Computed values

atomic Cl adsorbed on Al/Sc-terminated Al3Sc(111) | detailed balance with unit sticking on rev-vdW-DF2 (remark: this method missed its lab check on binding energies) | log₁₀ of the desorption rate coefficient in s⁻¹ at 200 °C -28.4 | log₁₀ of the desorption rate coefficient in s⁻¹ at 300 °C -21.0 | log₁₀ of the desorption rate coefficient in s⁻¹ at 400 °C -15.8
Al(N(CH3)2)2(CH3) adsorbed on Al-terminated Al3Ti(110) | detailed balance with unit sticking on optB88-vdW//rev-vdW-DF2 (remark: the same calculation in rev-vdW-DF2 missed its lab check on binding energies) | log₁₀ of the desorption rate coefficient in s⁻¹ at 200 °C -6.7 | log₁₀ of the desorption rate coefficient in s⁻¹ at 300 °C -2.0 | log₁₀ of the desorption rate coefficient in s⁻¹ at 400 °C 1.3
MoO2 adsorbed on Mo(110) | detailed balance with unit sticking on rev-vdW-DF2 (remark: this method missed its lab check on binding energies; some starts fell apart, so it may be short-lived) | log₁₀ of the desorption rate coefficient in s⁻¹ at 200 °C -48.4 | log₁₀ of the desorption rate coefficient in s⁻¹ at 300 °C -36.7 | log₁₀ of the desorption rate coefficient in s⁻¹ at 400 °C -28.6
surface-bound SiBr3I on silicon-terminated tetragonal WSi2(112) | detailed balance with unit sticking on r2SCAN+rVV10//rev-vdW-DF2 (remark: the same calculation in rev-vdW-DF2 missed its lab check on binding energies; an adsorbate has partly split) | log₁₀ of the desorption rate coefficient in s⁻¹ at 200 °C 6.6 | log₁₀ of the desorption rate coefficient in s⁻¹ at 300 °C 8.2 | log₁₀ of the desorption rate coefficient in s⁻¹ at 400 °C 9.3
HN(CH3)2 adsorbed on Ni-terminated δ-Ni2Si(100) (axes b < a < c) | detailed balance with unit sticking on rev-vdW-DF2 (remark: this method missed its lab check on binding energies) | log₁₀ of the desorption rate coefficient in s⁻¹ at 200 °C 1.6 | log₁₀ of the desorption rate coefficient in s⁻¹ at 300 °C 4.2 | log₁₀ of the desorption rate coefficient in s⁻¹ at 400 °C 5.9
SiF3CH3 on W(110) | detailed balance with unit sticking on optB88-vdW//rev-vdW-DF2 (remark: the same calculation in rev-vdW-DF2 missed its lab check on binding energies) | log₁₀ of the desorption rate coefficient in s⁻¹ at 200 °C 11.7 | log₁₀ of the desorption rate coefficient in s⁻¹ at 300 °C 12.3 | log₁₀ of the desorption rate coefficient in s⁻¹ at 400 °C 12.6
cyclo[C(CH2CH3)CH2CH2CH2CH] adsorbed on Ru(0001) | detailed balance with unit sticking on rev-vdW-DF2 (remark: this method missed its lab check on binding energies) | log₁₀ of the desorption rate coefficient in s⁻¹ at 200 °C 0.8 | log₁₀ of the desorption rate coefficient in s⁻¹ at 300 °C 3.8 | log₁₀ of the desorption rate coefficient in s⁻¹ at 400 °C 5.9
TaCl3 on N-terminated ε-TaN(10-11) | detailed balance with unit sticking on RPBE//rev-vdW-DF2 (remark: the same calculation in rev-vdW-DF2 missed its lab check on binding energies; may be bound too weakly, as this method favours another spin) | log₁₀ of the desorption rate coefficient in s⁻¹ at 200 °C -26.1 | log₁₀ of the desorption rate coefficient in s⁻¹ at 300 °C -18.5 | log₁₀ of the desorption rate coefficient in s⁻¹ at 400 °C -13.3
cyclo[CH2CHCHCH2CHCHCHCH]* on Cu(111) | detailed balance with unit sticking on rev-vdW-DF2 (remark: this method missed its lab check on binding energies) | log₁₀ of the desorption rate coefficient in s⁻¹ at 200 °C 9.3 | log₁₀ of the desorption rate coefficient in s⁻¹ at 300 °C 10.7 | log₁₀ of the desorption rate coefficient in s⁻¹ at 400 °C 11.6
Al(N(CH3)2)2(acac) adsorbed on Al/Ni-terminated NiAl(110), acac: acetylacetonate | detailed balance with unit sticking on r2SCAN+rVV10//rev-vdW-DF2 (remark: the same calculation in rev-vdW-DF2 missed its lab check on binding energies) | log₁₀ of the desorption rate coefficient in s⁻¹ at 200 °C -2.5 | log₁₀ of the desorption rate coefficient in s⁻¹ at 300 °C 1.5 | log₁₀ of the desorption rate coefficient in s⁻¹ at 400 °C 4.2
surface-bound MoOI4 on silicon-terminated tetragonal MoSi2(112) | detailed balance with unit sticking on rev-vdW-DF2 (remark: this method missed its lab check on binding energies; the surface itself rearranges; some starts fell apart, so it may be short-lived) | log₁₀ of the desorption rate coefficient in s⁻¹ at 200 °C -24.5 | log₁₀ of the desorption rate coefficient in s⁻¹ at 300 °C -17.0 | log₁₀ of the desorption rate coefficient in s⁻¹ at 400 °C -11.8
CH3CH2CH3 adsorbed on Si-terminated C54-TiSi2(111) | detailed balance with unit sticking on r2SCAN+rVV10//rev-vdW-DF2 (remark: the same calculation in rev-vdW-DF2 missed its lab check on binding energies) | log₁₀ of the desorption rate coefficient in s⁻¹ at 200 °C 12.3 | log₁₀ of the desorption rate coefficient in s⁻¹ at 300 °C 12.6 | log₁₀ of the desorption rate coefficient in s⁻¹ at 400 °C 12.9
PF3 adsorbed on the Co/Si-terminated CoSi2(110) surface | detailed balance with unit sticking on rev-vdW-DF2 (remark: this method missed its lab check on binding energies) | log₁₀ of the desorption rate coefficient in s⁻¹ at 200 °C 2.0 | log₁₀ of the desorption rate coefficient in s⁻¹ at 300 °C 4.5 | log₁₀ of the desorption rate coefficient in s⁻¹ at 400 °C 6.3
CH3I adsorbed on Co/Si-terminated CoSi(100) | detailed balance with unit sticking on rev-vdW-DF2 (remark: this method missed its lab check on binding energies) | log₁₀ of the desorption rate coefficient in s⁻¹ at 200 °C 4.9 | log₁₀ of the desorption rate coefficient in s⁻¹ at 300 °C 6.7 | log₁₀ of the desorption rate coefficient in s⁻¹ at 400 °C 7.9
CH3CH2CH3 on Ir(211) | detailed balance with unit sticking on rev-vdW-DF2 (remark: this method missed its lab check on binding energies) | log₁₀ of the desorption rate coefficient in s⁻¹ at 200 °C 9.9 | log₁₀ of the desorption rate coefficient in s⁻¹ at 300 °C 10.8 | log₁₀ of the desorption rate coefficient in s⁻¹ at 400 °C 11.4
vtms adsorbed on Al-terminated θ-CuAl2(001), vtms: vinyltrimethylsilane, SiC5H12 | detailed balance with unit sticking on optB88-vdW//rev-vdW-DF2 (remark: the same calculation in rev-vdW-DF2 missed its lab check on binding energies) | log₁₀ of the desorption rate coefficient in s⁻¹ at 200 °C 1.7 | log₁₀ of the desorption rate coefficient in s⁻¹ at 300 °C 4.6 | log₁₀ of the desorption rate coefficient in s⁻¹ at 400 °C 6.5
C2H2 on Pt(111) | detailed balance with unit sticking on r2SCAN+rVV10//rev-vdW-DF2 (remark: the same calculation in rev-vdW-DF2 missed its lab check on binding energies) | log₁₀ of the desorption rate coefficient in s⁻¹ at 200 °C -14.9 | log₁₀ of the desorption rate coefficient in s⁻¹ at 300 °C -9.3 | log₁₀ of the desorption rate coefficient in s⁻¹ at 400 °C -5.4
CH3Cl adsorbed on the N/Ti-terminated TiN(100) surface | detailed balance with unit sticking on rev-vdW-DF2 (remark: this method missed its lab check on binding energies) | log₁₀ of the desorption rate coefficient in s⁻¹ at 200 °C 10.7 | log₁₀ of the desorption rate coefficient in s⁻¹ at 300 °C 11.4 | log₁₀ of the desorption rate coefficient in s⁻¹ at 400 °C 11.8
AlH(CH3)Cl adsorbed on the Al/Co-terminated CoAl(110) surface | detailed balance with unit sticking on r2SCAN+rVV10//rev-vdW-DF2 (remark: the same calculation in rev-vdW-DF2 missed its lab check on binding energies; some starts fell apart, so it may be short-lived; the slab's lower magnetic state isn't used) | log₁₀ of the desorption rate coefficient in s⁻¹ at 200 °C -14.4 | log₁₀ of the desorption rate coefficient in s⁻¹ at 300 °C -9.0 | log₁₀ of the desorption rate coefficient in s⁻¹ at 400 °C -5.2
POF3 adsorbed on Rh(111) | detailed balance with unit sticking on rev-vdW-DF2 (remark: this method missed its lab check on binding energies; some starts fell apart, so it may be short-lived) | log₁₀ of the desorption rate coefficient in s⁻¹ at 200 °C 12.0 | log₁₀ of the desorption rate coefficient in s⁻¹ at 300 °C 12.8 | log₁₀ of the desorption rate coefficient in s⁻¹ at 400 °C 13.3
CH3Cl* on the Mo/N-terminated β-Mo2N(001) surface | detailed balance with unit sticking on r2SCAN+rVV10//rev-vdW-DF2 (remark: the same calculation in rev-vdW-DF2 missed its lab check on binding energies) | log₁₀ of the desorption rate coefficient in s⁻¹ at 200 °C 6.7 | log₁₀ of the desorption rate coefficient in s⁻¹ at 300 °C 8.1 | log₁₀ of the desorption rate coefficient in s⁻¹ at 400 °C 9.0
N2 on Al-terminated RuAl(100) | detailed balance with unit sticking on optB88-vdW//rev-vdW-DF2 (remark: the same calculation in rev-vdW-DF2 missed its lab check on binding energies) | log₁₀ of the desorption rate coefficient in s⁻¹ at 200 °C 9.8 | log₁₀ of the desorption rate coefficient in s⁻¹ at 300 °C 11.1 | log₁₀ of the desorption rate coefficient in s⁻¹ at 400 °C 11.9
H2O on Si-terminated Mo5Si3(110) | detailed balance with unit sticking on optB88-vdW//rev-vdW-DF2 (remark: the same calculation in rev-vdW-DF2 missed its lab check on binding energies) | log₁₀ of the desorption rate coefficient in s⁻¹ at 200 °C 11.0 | log₁₀ of the desorption rate coefficient in s⁻¹ at 300 °C 11.7 | log₁₀ of the desorption rate coefficient in s⁻¹ at 400 °C 12.1
Ti(CH3CH(CH3)O)4 adsorbed on Al-terminated γ-TiAl(110) | detailed balance with unit sticking on rev-vdW-DF2 (remark: this method missed its lab check on binding energies) | log₁₀ of the desorption rate coefficient in s⁻¹ at 200 °C -10.9 | log₁₀ of the desorption rate coefficient in s⁻¹ at 300 °C -5.0 | log₁₀ of the desorption rate coefficient in s⁻¹ at 400 °C -0.8